DFT results

- bare (10-10) surface of wurtzite ZnO, etch step *ZnCl + HCl(g) → *ZnCl-Cl + H (on 1 O), where Cl is shared with Zn (HCl splitting its H-Cl bond; once the site has reacted with 1 HCl), simulation box with 1.34 nm² in-plane area: r²SCAN+rVV10 ΔE_ZPE for forming the product from the separated reactants 0.14 eV
- F-Si(111) surface with each top Si atom singly terminated, etch step (*Si)2SiF2 + Br2(g) → (*Si)SiBrF2 + *SiBr (Br2 breaking the Si-Si back bond; once the site has reacted with 1 F2), simulation box with 1.15 nm² in-plane area: r²SCAN+rVV10 (remark: an adsorbed atom starts beneath the surface; other bonds change too) ΔE_ZPE for forming the product from the separated reactants 0.02 eV
- bare TiN(100), reaction WCl5 → WCl4* + Cl* (dissociative adsorption), 1.16 nm² cell: r²SCAN+rVV10 difference in zero-point energy between the product and the separated reactants (product minus reactants) 0.03 eV
- otherwise H-covered 3C-SiC(001)-2×1, reaction NH2* → NH* + H* (decomposition of an adsorbed fragment; the group's H moves to a surface Si atom that is bonded to its site) at the two atoms of one dimer (Si-NH2 and bare Si), 1.52 nm² cell: r²SCAN+rVV10 (remark: other bonds change too; the reference surface relaxed to a lower form) ΔZPE of reaction -0.13 eV
- clean Ge(001)-2x1, reaction Si3H8(g) → SiH(SiH3)2* + H* (dissociative adsorption; SiH(SiH3)2 goes to the Sn atom and H to the Ge atom) at neighbouring atoms of two dimers in one row (bare Ge and bare Sn), slab model with a 2.56 nm² lateral cell: r²SCAN+rVV10 (remark: a state with two lone dangling bonds may have a lower, spin-polarized form) difference in zero-point energy between the product and the separated reactants (product minus reactants) 0.00 eV
- α-quartz SiO2(0001) with 9.7 F per nm², etch step (*O)SiF3 + CH3F(g) → *OCH3 + SiF4(g) (CH3F breaking the last Si-O back bond; once the site has reacted with 1 HF), 1.44 nm² cell: r²SCAN+rVV10 (remark: other bonds change too) change in zero-point energy from isolated reactants to isolated products 0.04 eV
- hydroxylated rutile SnO2(110) (4.7 terminal OH nm⁻², 4.7 bridging OH nm⁻²), reaction O-Sn(NMe2)3* + OH → O-Sn(NMe2)2(OH)* + NMe2 (ligand's substitution by a radical; following O-H* + Sn(NMe2)4 → O-Sn(NMe2)3* + HNMe2; the grafted Sn is bonded to one O and one OH of the surface), slab model with a 1.29 nm² lateral cell: r²SCAN+rVV10 (remark: sensitive to the slab's thickness; the starting surface has a lower form) zero-point correction to ΔE_rxn, from the separated reactants to the separated products 0.03 eV
- Si2N2O in the amorphous state, reaction Si-N + H2S → Si-SH + H-N of one molecule with one Si-N bond, attack on Si bonded to 1 O and 3 N, at one 1.72 Å bond chosen for a low-energy TS, the leaving N linking 3 Si with angles of 87° and 122° to that bond: r²SCAN+rVV10 (remark: a learned potential made the glass; the attacked bond doesn't fully break) ZPE correction to the reaction energy (from the gas-phase molecule and pristine glass) 0.17 eV
- bare Al(111), reaction Cu(acac)2 → Cu(acac)* + acac* (dissociative adsorption), 1.10 nm² cell: r²SCAN+rVV10 difference in zero-point energy between the product and the separated reactants (product minus reactants) -0.03 eV
- amorphous Si3N4 with 4.3 NH2 and 4.3 NH per nm², etch step (*N)SiF3 + HF(g) → *NH + SiF4(g) (HF breaking the last Si-N back bond; once the site has reacted with 2 HF), at the Si that starts bonded to F at 1.58, F at 1.58, F at 1.58 and N at 1.67 Å, whose 1.67 Å bond breaks, 1.16 nm² cell: r²SCAN+rVV10 (remark: its edge-sharing tetrahedra may be unusually reactive; one patch of a glass that a learned potential made; one site of one small amorphous model; the surface is metastable, as it has a lower form) change in zero-point energy from isolated reactants to isolated products 0.08 eV
- (001) SnF4 surface, ligand transfer F* + BCl3 → Cl* + BFCl2, which hands Cl to a top Sn atom (originally bonded to 6 F; already with 2 Cl in place of as many F), periodic surface cell, 1.65 nm² in area: r²SCAN+rVV10 (remark: the product has a lower form) change in zero-point energy from the separated reactants to the separated products -0.01 eV
- bare β-Ga2O3(010), reaction TiCl4 → TiCl3* + Cl* (dissociative adsorption), slab model with a 1.37 nm² lateral cell: r²SCAN+rVV10 (remark: other bonds change too) difference in zero-point energy between the product and the separated reactants (product minus reactants) 0.04 eV
- 2×1 (001) face of Ge with hydrogen on the spectator sites and one dimer made up of the first atom and one Ga atom, reaction Cl* + H* → HCl(g) (recombinative desorption) at neighbouring atoms of two dimers in one row (Ge-Cl and Ge-H), no H on Ga, 2.56 nm² surface cell: r²SCAN+rVV10 change in zero-point energy on reaction to the separated products -0.06 eV
- amorphous La2O3, reaction La-O + HBr → La-Br + H-O of one molecule with one La-O bond, at one 2.36 Å bond picked for a low product, with the attacked La bonded to 6 O, and the leaving O to 3 La at angles of 105° and 114° to the bond: r²SCAN+rVV10 (remark: a learned potential made the glass; other bonds change too; the molecule falls apart with no barrier; the attacked bond doesn't fully break) ZPE correction to the reaction energy (from the gas-phase molecule and pristine glass) 0.16 eV
- amorphous Zr2Al2O7, reaction Al-O + HCl → Al-Cl + H-O of one molecule with one Al-O bond, at one 1.74 Å bond picked for a low transition state, with the attacked Al bonded to 4 O, and the leaving O to 2 Al and 1 Zr at angles of 115° and 129° to the bond: r²SCAN+rVV10 (remark: a learned potential made the glass; other bonds change too; the molecule splits at another bond first; the attacked bond doesn't fully break) ZPE correction to the reaction energy (from the gas-phase molecule and pristine glass) 0.17 eV
- LaAlO3 in the amorphous state, reaction La-O + HCl → La-Cl + H-O of one molecule with one La-O bond, for a single typical 2.43 Å bond, target La 8-fold coordinated by O, leaving O 4-fold by La at 103°, 105° and 110° to the bond: r²SCAN+rVV10 (remark: a learned potential made the glass; other bonds change too; the molecule falls apart with no barrier; the attacked bond doesn't fully break; includes a lasting rearrangement of the glass) ZPE correction to the reaction energy (from the gas-phase molecule and pristine glass) 0.17 eV
- F-terminated m-ZrO2(-111) (18.0 F nm⁻²), ligand transfer F* + SOCl2 → Cl* + SOFCl, which hands Cl to a top Zr atom (originally bonded to 5 F and 3 O), periodic surface cell, 1.33 nm² in area: r²SCAN+rVV10 (remark: other bonds change too; the ligand ends on another atom; the starting site has a lower form; the surface is metastable, as it has a lower form) change in zero-point energy from the separated reactants to the separated products 0.01 eV
- otherwise clean Ge(001)-2×1 under −3.0% in-plane strain, reaction GeH3* → GeH2* + H* (decomposition of an adsorbed fragment; the group's H moves to a surface Ge atom that is two bonds from its site, and its Ge atom bonds to a surface Ge atom that is two bonds from its site) at the two atoms of one dimer (Ge-GeH3 and Ge-H), slab model with a 2.41 nm² lateral cell: r²SCAN+rVV10 (remark: a state with two lone dangling bonds may have a lower, spin-polarized form) ΔZPE of reaction -0.01 eV
- clean CoO(100), ligand transfer O* + SF4 → O-SF3* + F*, which hands F to a top Co atom (originally bonded to 5 O), periodic surface cell, 1.42 nm² in area: r²SCAN+rVV10 (remark: includes a rearrangement of the surface) reaction ZPE change, ΔZPE_rxn (product minus separated reactants) 0.01 eV
- bare surface of noncrystalline InGaZnO4, etch step (*Br)(*OH)GaBr2 → the surface without it + GaBr3(g) (GaBr3 leaving; once the site has reacted with 3 HBr), cleavage of the 1.93 Å bond of the Ga initially coordinated by O at 1.93 Å and Br at 2.28, 2.28 and 2.39 Å, cell area 1.16 nm²: r²SCAN+rVV10 (remark: one patch of a glass that a learned potential made) zero-point vibrational energy correction to the reaction energy, products at infinite separation -0.05 eV
- GeS2 in the amorphous state, reaction S-S + NH3 → S-NH2 + H-S of one molecule with one S-S bond, at a representative 2.06 Å bond whose attacked S binds 1 S and 1 Ge and whose leaving S binds 1 S and 1 Ge at 94° to the bond: r²SCAN+rVV10 (remark: a learned potential made the glass; includes a lasting rearrangement of the glass) ZPE correction to the reaction energy (from the gas-phase molecule and pristine glass) 0.02 eV
- ZnSnO3 in the amorphous state, reaction Sn-O + HF → Sn-F + H-O of one molecule with one Sn-O bond, single reaction site chosen for low E_product, 2.03 Å bond, first shell of attacked Sn: 5 O, of leaving O: 3 Sn, θ at O = 114° and 144° relative to the bond: r²SCAN+rVV10 (remark: a learned potential made the glass; other bonds change too; the molecule splits at another bond first; the attacked bond doesn't fully break) ZPE correction to the reaction energy (from the gas-phase molecule and pristine glass) 0.11 eV
- Si0.5Ge0.5(100)-(2×1) surface, each dimer atom capped by one F, etch step H(g) → H (on its neighbour Si), with the surface's Ge-Si parted (the first reaction of H• near the Ge-Si back bond of (*Si)2(*SiF)GeF), near the site: one Si atom starts bonded to Si at 2.35, Ge at 2.39, Ge at 2.40, Ge at 2.40 Å, 1.22 nm² cell: r²SCAN+rVV10 (remark: one random arrangement of the alloy) reaction ZPE change, ΔZPE_rxn (product minus separated reactants) 0.18 eV
- pristine bixbyite Y2O3(111) surface, ligand transfer O* + CF4 → O-CF3* + F*, which hands F to a top Y atom (originally bonded to 5 O), periodic surface cell, 1.94 nm² in area: r²SCAN+rVV10 (remark: the ligand ends on another atom) reaction ZPE change, ΔZPE_rxn (product minus separated reactants) 0.00 eV